Computed values

[r2SCAN+rVV10] clean W(110), trimethoxy(phenyl)silane adsorbed, 1.13 nm² cell (remark: crowded by its periodic images): molecular ΔE_ads (negative for binding) = -4.71 eV